Simulation summary

AlH(CH3)2F* → AlH(CH3)F* + CH3* on the Al-terminated γ-TiAl (110) surface / optB88-vdW//rev-vdW-DF2 (remark: this method puts whole depositions too far uphill) / reaction energy relative to isolated adsorbed species, without coadsorbate interactions 0.11 eV
β-Ga2O3 in C2/m, Hf on Ga's site next to interstitial H, charge 0, at a 6-fold site of Ga, Cs symmetry / r2SCAN / average distance between the defect H and its 2 neighbouring Ga atoms in a supercell of 80 lattice sites sampled at a single k-point 1.826 Å / total spin magnetic moment 0 μ_B
amorphous indium gallium zinc oxide with an atomic ratio of In:Ga:Zn = 1:3:2, O atom (bonded to 3 Ga; 3.25 Å from the defect) at interstitial H (charge -1; as H on metal; nearest metals Ga at 1.6 Å, Zn at 1.8 Å, Ga at 3.0 Å, Ga at 3.3 Å and Zn at 3.4 Å) / r2SCAN (remark: not checked against measurements; a learned potential made the glass; usually not the lowest form at this charge; without the cell's charged background, about 0.2 eV higher per unit of positive charge; with the core hole its sign may differ) / initial-state contribution to the O 1s binding energy shift from the average over O atoms in the defect-free film -0.29 eV / O 1s binding energy shift without final-state effects, relative to the same atom in the absence of the defect -0.04 eV
dissociation of Ti(CH3CH(CH3)O)(NH2)* into Ti(NH2)* and CH3CH(CH3)O* on N/Ti-terminated TiN(100) / RPBE//rev-vdW-DF2 (remark: this method puts whole depositions too far uphill) / reaction energy relative to isolated adsorbed species, without coadsorbate interactions 1.62 eV
aqueous [Pb(C6H4O2)(H2O)2], seesaw, singlet, ligand bound by 2 phenolic O; ligand, in any protonation state: catecholate / B3LYP-D4/C-PCM with 12 explicit outer waters / mean bond length from Pb to the ligand's phenolic O 2.301 Å / average lead–water bond length 2.655 Å / H-bond count with outer waters (solute as donor) 4 / nHB accepted from outer-shell waters 5
a-In-Al-O with an In:Al atomic ratio of 2:1 / DD-PBE0 (remark: a learned potential made the glass; not checked against measurements; larger cells give narrower gaps) / calculated band gap including tail states 3.70 eV
Si (silicon), interstitial Y, charge 0, spin 3/2, about Td symmetry, nucleus: Si with 4 Si at 2.30 to 2.50 Å and 1 Y at 2.57 Å, 2.57 Å from the atom with the most spin, mean of 4 alike / HSE06 (remark: the ground state is unsure; probably depends on the cell's size) / Voronoi atomic spin population ρ 0.065 electrons / PAW-sphere s spin population of the atom 0.008 electrons / spin-up minus spin-down p occupation in the atom's PAW sphere -0.004 electrons / d contribution to the site's PAW-sphere spin magnetisation 0.011 electrons
wurtzite GaN in P63mc, interstitial Ir, net spin 0 μB at charge +1 and 1 μB at charge 0 / DD-r2SCAN / total mass-weighted distortion ΔQ (+1/0) 7.77 amu^½ Å / ΔR_max between charge states +1 and 0 0.49 Å
ZnO (zinc oxide), complex of a substitutional Na impurity at the Zn site and a substitutional Mg impurity at the Zn site, charge -1, atom: O with 1 Mg at 1.91 Å, 2 Zn at 1.91 Å and 1 Na at 2.18 Å, 1.9 Å from the defect / r2SCAN / ground-state Bader charge of O -1.39 e / defect-induced change in the Bader charge on oxygen -0.12 e
Rh2Si in #62 / r2SCAN (remark: not checked against measurements) / specific Sharvin conductance, (001) plane 0.590 ×10¹⁵ S/m² / specific Sharvin conductance, (100) plane 0.505 ×10¹⁵ S/m² / specific Sharvin conductance, (010) plane 0.486 ×10¹⁵ S/m² / specific Sharvin conductance, (110) plane 0.491 ×10¹⁵ S/m² / specific Sharvin conductance, (101) plane 0.549 ×10¹⁵ S/m² / specific Sharvin conductance, (011) plane 0.529 ×10¹⁵ S/m²
reaction TaO2(g) + e⁻ → TaO(g) + O⁻(g) / PBE0-D3(BJ)//ωB97X-D3(BJ) (remark: not checked against measurements) / 0 K thermochemical threshold energy 5.43 eV
gas-phase reaction Sc(Me-amd)3 → Sc(CH3NC(CH2)NCH3)(Me-amd) + HMe-amd, HMe-amd: N,N'-dimethylacetamidine, Me-amd: N,N'-dimethylacetamidinate / r2SCAN+rVV10//PBE0-D3(BJ) (remark: the same calculation in ωB97M-V missed its lab check on main-group barriers; the saddle lies below the separated products) / activation enthalpy ΔH‡ at 298 K, one step 150.2 kJ/mol
monoclinic (P21/c) ZrO2 with Al on 12.5% of the cation sites and Ta on 12.5% of the cation sites, stress-free, one quasi-random Zr24Al4Ta4O64 cell / r2SCAN+rVV10 / Q_Bader(Al), mean 2.60 e / Q_Bader(Zr), mean 2.68 e / Q_Bader(Ta), mean 3.03 e / Q_Bader(O), mean -1.36 e
amorphous SiO2 containing one OH for every six silicon atoms (simulated as Si36O75H6), one H2O molecule, single-cell bottleneck in a ring containing 7 silicon and 7 oxygen atoms, center-to-nearest-atom distance 1.8 Å in the pristine glass, closest approach 1.76 Å between H and O / r2SCAN+rVV10 (remark: the glass is a bond-switching model; a lower path may be missing) / hop length 4.0 Å / greatest start-to-end displacement of an atom of the glass matrix in the activated hop 0.4 Å / energy barrier for that single jump from its higher-energy side at coarser settings 0.60 eV / single-jump Ea from the more stable side (coarser settings) 0.68 eV
SiClI(ads) → SiCl(ads) + I(ads) on Si-terminated tetragonal MoSi2(112) / rev-vdW-DF2 / length of the breaking Si-I bond in the transition state 2.63 Å / imaginary frequency of the transition state (magnitude, rigid slab) 13 cm^-1 / net QTAIM charge on the adsorbate in the transition state -0.27 e / change in forward activation energy on including zero-point energy -0.01 eV
the first transition state in the aqueous cleavage of the In-As bond of In(OH)2(H2O)-AsH2 (a cluster model of InAs) by HBr, 3 further explicit waters, etchant at 1 mol/L, its parts already together, a path on which the metal first binds the new group; at this point: In-Br forms / ωB97M-V/SMD//B3LYP-D4 / bond order (Wiberg) of the In–As linkage to the departing fragment 1 / charge of the central In in Knizia's intrinsic atomic orbital scheme 1.22 e / IAO charge on the leaving As -0.09 e / Wiberg index for the partially formed In-Br bond 0.27
short-circuited Al(001)/PbZr0.5Ti0.5O3(001)/Al(001) capacitor with a tetragonal P4mm film, 17 cation planes thick, ending in (Zr,Ti)O2, ordered alloy, fcc Al strained to fit the film, abrupt single-domain model, planes counted from the interface that the polarization points away from / r2SCAN+rVV10 (remark: not checked against measurements) / polar cation–anion offset (out of plane, cation plane no. 13) 0.39 Å / polar cation–anion offset (out of plane, cation plane no. 14) 0.52 Å / polar cation–anion offset (out of plane, cation plane no. 15) 0.39 Å / polar cation–anion offset (out of plane, cation plane no. 16) 0.48 Å / polar cation–anion offset (out of plane, cation plane no. 17) 0.46 Å
bare Mo(110) versus α-cristobalite SiO2(101) with 4.9 Si-H per nm², initial uptake of MoCl5 after the inhibitor aniline (100 Pa; a layer with a one-molecule gap in each cell wherever it stays), precursor pressure of 10 Pa / transition-state theory on optB88-vdW//r2SCAN+rVV10 (no better than guessing on published processes) (remark: r2SCAN+rVV10 missed its lab check on sticking probabilities; first steps on ideal surfaces, not a film's selectivity; the limits are for a further step that takes 1 s or no time; this approach missed its lab check on selectivity; uptake on Mo(110) may be too high) / lower limit of log10 of the uptake rate on Mo(110) over that on H-terminated cristobalite (250 °C) 8.5 / lower limit of log10 of the uptake rate on Mo(110) over that on H-terminated cristobalite (400 °C) 7.6 / lower limit of log10 of the uptake rate on Mo(110) over that on H-terminated cristobalite (550 °C) 7 / upper limit of log10 of the uptake rate on Mo(110) over that on H-terminated cristobalite (250 °C) 13.1 / upper limit of log10 of the uptake rate on Mo(110) over that on H-terminated cristobalite (400 °C) 11.3 / upper limit of log10 of the uptake rate on Mo(110) over that on H-terminated cristobalite (550 °C) 10.0
bare Ru(0001), reaction RuCp2 → C10H9Ru* + H* (by C-H scission; RuCp2 = bis(cyclopentadienyl)ruthenium) at a full inhibitor layer of acetylacetone (enol) (bound by Hacac → C5H7O2* + ½ H2; 2.5 per nm²), 1.57 nm² cell / r2SCAN+rVV10 (remark: the inhibitors move aside, over an unknown barrier) / transition-state Bader charge of the reacting C atom -0.25 e / transition-state Bader charge of the reacting H atom -0.03 e
Ruddlesden-Popper-type Sr2HfO4, (001) thin film, -2% biaxial epitaxial strain, Pbca symmetry / r2SCAN+rVV10 (remark: not checked against measurements) / ΔE_strain relative to the unstrained structure 21.5 meV per formula unit / average biaxial stress (+ tensile, − compressive) -1.3 GPa
TaCl5 on clean InP(110), undissociated, 0.68 molecules/nm² / r2SCAN+rVV10 / Q_Bader(adsorbate), net -0.31 e / adsorbate-induced shift of the vacuum level 0.29 eV
isolated neutral Sc–Ga diatomic system, lowest state found, positive when the dipole vector (− to +) points toward Ga / scalar-relativistic r2SCAN / electric dipole moment at an internuclear distance of 0.2 Å 0.89 D / electric dipole moment at an internuclear distance of 0.25 Å -0.65 D / electric dipole moment at an internuclear distance of 0.3 Å -1.47 D / electric dipole moment at an internuclear distance of 0.35 Å -2.82 D / electric dipole moment at an internuclear distance of 0.4 Å -4.10 D / electric dipole moment at an internuclear distance of 0.45 Å -1.12 D
wurtzite GaN doped with 16.7% Dy on the cation sites, stress-free, Ga40Dy8N48 SQS supercell, one configuration, monodomain / r2SCAN+rVV10 (remark: this method missed its lab check) / piezoelectric modulus d33 6.9 pm/V / piezoelectric modulus d31 -3.2 pm/V / piezoelectric modulus d15 -4.5 pm/V / d33,f of a substrate-clamped film along the c axis 4.36 pm/V
β-silicon nitride in #176, substitutional As impurity at the N site, charge +1, spin 1/2, on the N site with 3 Si at a mean 1.73 Å, about C3h symmetry, nucleus: Si with 4 N at 1.72 to 1.74 Å, 4.39 Å from the atom with the most spin, mean of 6 alike / PBEsol on HSE06 geometries (remark: this charge is never the stable one; the isotropic part lacks core polarization) / isotropic hyperfine interaction with the ²⁹Si nucleus -1.49 MHz / A_dip(²⁹Si) (A∥ = A_iso + 2A_dip) -0.28 MHz
isolated neutral Fe–Ag diatomic system, lowest state found, E(AB) − E(A) − E(B) / scalar-relativistic ωB97M-V (remark: not checked against measurements) / pair interaction energy at an interatomic distance of 0.3 Å 7849.6 eV / pair interaction energy at an interatomic distance of 0.35 Å 5276.2 eV / pair interaction energy at an interatomic distance of 0.4 Å 3669.4 eV / pair interaction energy at an interatomic distance of 0.45 Å 2635.0 eV / pair interaction energy at an interatomic distance of 0.5 Å 1942.0 eV / pair interaction energy at an interatomic distance of 0.6 Å 1034.4 eV
adsorbed CO on the (110) surface of molybdenum, periodic surface cell of 1.12 square nanometres / rev-vdW-DF2 / work function Φ at 0.9 nm⁻² 4.94 eV / mean Bader partial charge summed over each adsorbate, at 0.9 adsorbates per square nanometer -1.09 e / work function Φ at 3.6 nm⁻² 5.30 eV / mean Bader partial charge summed over each adsorbate, at 3.6 adsorbates per square nanometer -1.09 e / work function Φ at 5.3 nm⁻² 5.74 eV / mean Bader partial charge summed over each adsorbate, at 5.3 adsorbates per square nanometer -0.83 e
the gas-phase ion-pair formation e⁻ + In(C5Me5)Me → InMe⁺ + C5Me5⁻ + e⁻ / r2SCAN-D4//ωB97X-D3(BJ) (remark: not checked against measurements) / 0 K thermochemical threshold energy 7.10 eV
clean α-Al2O3(0001) surface, surface O atom (bonded to 3 Al, and to Hf of the adsorbate; level with the adsorbate-free surface's top heavy atom; one of 3 alike) beside intact adsorbed HfI4, adsorption density 0.73 nm⁻² / HSE06 ΔSCF on r2SCAN+rVV10 geometries (remark: its lab check passed, but had no case like this; at best metastable, as a reacted form is lower) / O 1s core-electron binding energy (CEBE) from the adsorbate-free substrate's vacuum level on a scale anchored to one measured line 536.28 eV / oxygen 1s core-electron binding energy shift (ΔCEBE) from the same level in the substrate 1.05 eV
the gas-phase dissociation CF3C≡CF → CF3 + C2F, parent molecule: tetrafluoropropyne / B2GP-PLYP-D3(BJ)//ωB97X-D3(BJ) (remark: not checked against measurements) / 0 K bond dissociation energy 5.40 eV
solid-state Cr(C6H6)2, molecular crystal, space group Pa-3, 4 formula units per primitive cell / r2SCAN+rVV10//rev-vdW-DF2 (remark: the same calculation in rev-vdW-DF2 missed its lab check on differences between like compounds) / electronic energy change on sublimation (no vibrational terms) 101.0 kJ/mol / ΔH_subl at T = 298 K 96.1 kJ/mol
wurtzite Al0.75Sc0.25N with Y on 8.33% of the cation sites, stress-free, one quasi-random Al32Sc12Y4N48 cell, single domain / HSE06 (remark: not checked against measurements) / piezoelectric tensor component e33 2.40 C/m2 / piezoelectric tensor component e31 -0.73 C/m2 / piezoelectric tensor component e15 -0.29 C/m2 / effective piezoelectric stress coefficient e31,f of a clamped film -2.13 C/m2
Cu (copper) in #225, Al solute–vacancy exchange jump into a neighboring Cu site, hop length 2.53 Å, hop vector (0, 0.5, 0.5) in units of the lattice vectors a, b, c / r2SCAN + a wind-force scattering model (remark: this method missed its lab check) / electron-wind coefficient K = Z*_wind ρ for current along the jump (negative for a push along the electron flow) -116 micro-ohm cm